Simulation summary

formula  symmetry  theory  lattice constant a [Å]  lattice constant c [Å]  density [g/cm³]  mean distance to the nearest neighbour [Å]  shortest distance between two atoms [Å]
Y3RuAu2  P4/mmm  DFT-r2SCAN  3.500  10.70  9.652  3.026  2.971